Calculated properties

Compound, System, Method, Remark, Result
OH-terminated α-Al2O3(1-102) with 4.1 terminal OH nm⁻² and 4.1 bridging OH nm⁻², "band of the bend of OH bonded to three Al (the 2nd highest in wavenumber of 4 such; one mode per cell) at the reacting site after the step O-H* + HfCl4 → O-HfCl3* + HCl, computational cell 1.2 nm² in area", r2SCAN+rVV10, not checked against measurements; the product may have lower forms, "infrared intensity (per cell, field normal to the surface) 7.3 km/mol"
α-cristobalite SiO2(101) with 4.9 single silanols per nm², "band of the O-C stretch of CH3 bonded to O (one mode per cell) at the reacting site after the step O-H* + Hf(MeCp)2Me(OMe) → O-Hf(MeCp)Me(OMe)* + MeCpH, 1.6 nm² cell", PBEsol, not checked against measurements; the product may have lower forms, "infrared intensity (per cell, field normal to the surface) 8.5 km/mol"
bare buckled-dimer Si(100)-p(2×2) surface, "band of the rock of CH3 bonded to N (mixed with the antisymmetric deformation of CH3 bonded to N; the highest in wavenumber of 3 such; one mode per cell) at the reacting site after the step SiMe3(NMe2) → SiMe3* + NMe2*, computational cell 1.2 nm² in area", r2SCAN+rVV10, not checked against measurements; the product may have lower forms, "infrared intensity (per cell, field normal to the surface) 8.0 km/mol"
a-InGaZnO4 surface at a coverage of 6.9 OH/nm², "band of the O-H stretch of weakly hydrogen-bonded OH bonded to two Zn (one mode per cell) at the reacting site after the step O-H* + SiH3(NiPr2) → O-SiH3* + HNiPr2, computational cell 1.2 nm² in area", PBEsol, "not checked against measurements; one small patch, and a learned potential made the glass; the product may have lower forms", "infrared intensity (per cell, field normal to the surface) 17 km/mol"
β-Si3N4(0001) with 6.0 NH2 and 6.0 NH per nm², "band of the less bonded N-H stretch of hydrogen-bonded NH2 bonded to Hf and Si (one mode per cell) at the reacting site before the step N-H* + N-HfCl3* → (N)2HfCl2* + HCl (earlier: HfCl4 binds at N-H and loses Cl as HCl), 1.5 nm² cell", PBEsol, "not checked against measurements; rough, from few k-points", "infrared intensity (per cell, summed over both in-plane directions) 34 km/mol"
"hydroxylated monoclinic HfO2(-111), with 2.3 terminal OH and 2.3 bridging OH per nm²", "band of the torsion of OH bonded to Hf (mixed with the Hf-O stretch of OH bonded to Hf; motion of the slab's own bonds; 2 modes per cell) at the reacting site before the step O-H* + MoF6 → O-MoF5* + HF, 1.3 nm² cell", r2SCAN+rVV10, "not checked against measurements; other bonds also changed, which the equation doesn't show; less sure, as it couples to atoms that were held", "infrared intensity (per cell, field normal to the surface) 56 km/mol"
clean (111) surface of iridium, "band of the antisymmetric C-H stretch of CH3 bonded to Ga (4 modes per cell) at the reacting site after the step GaMe3 → GaMe2* + Me*, computational cell 1.0 nm² in area", r2SCAN+rVV10, not checked against measurements; the product may have lower forms, "infrared intensity (per cell, field normal to the surface) 6.1 km/mol"
AlN(10-10) surface with each top-layer Al capped by one OH and each top-layer N by one H, "band of the symmetric Mo-O stretch of O bonded to Mo (one mode per cell) at the reacting site after the step O-H* + MoO2Cl2 → O-MoO2Cl* + HCl, computational cell 0.9 nm² in area", rev-vdW-DF2, not checked against measurements; the product may have lower forms, "infrared intensity (per cell, field normal to the surface) 0.0 km/mol"
clean (0001) surface of ruthenium, "band of the O-C stretch of CH bonded to two C and O (mixed with the C-C stretch of CH3 bonded to C; rock of CH3 bonded to C; one mode per cell) at the reacting site after the step AlMe2(OiPr) → AlMe(OiPr)* + Me*, computational cell 1.0 nm² in area", rev-vdW-DF2, not checked against measurements; the product may have lower forms, "infrared intensity (per cell, field normal to the surface) 16 km/mol"
pristine β-Ga2O3(010), "band of the Ga-O stretch of O bonded to Ga and Mo (one mode per cell) at the reacting site after the step MoO2Cl2 → MoO2Cl* + Cl*, computational cell 1.4 nm² in area", rev-vdW-DF2, "not checked against measurements; other bonds also changed, which the equation doesn't show; the product may have lower forms", "infrared intensity (per cell, field normal to the surface) 4.0 km/mol"
clean (110) surface of molybdenum, "band of the up-and-down vibration of H bonded to three Mo (mixed with the in-plane vibration of H bonded to three Mo; one mode per cell) at the reacting site before the step OMe* + H* → MeOH (earlier: MeOH dissociates at a bond to H), computational cell 1.1 nm² in area", rev-vdW-DF2, not checked against measurements, "infrared intensity (per cell, field normal to the surface) 0.5 km/mol"
hydroxylated (001)-oriented monoclinic ZrO2 surface with 7.5 × 10¹⁴ bridging OH/cm², "band of the bend of OH bonded to two Zr (the highest in wavenumber of 4 such; one mode per cell) at the reacting site after the step O-H* + HfCl4 → O-HfCl3* + HCl, computational cell 1.1 nm² in area", PBEsol, "not checked against measurements; the product may have lower forms; rough, from few k-points", "infrared intensity (per cell, summed over both in-plane directions) 140 km/mol"